Computed values

LiNa2 (space group No. 63) by DFT-PBEsol => average distance from Li to its 12 nearest neighbors 3.497 Å